Calculated properties

CsAg2I3 (space group Cmcm, No. 63) by r²SCAN+rVV10 → theoretical band gap Eg 2.70 eV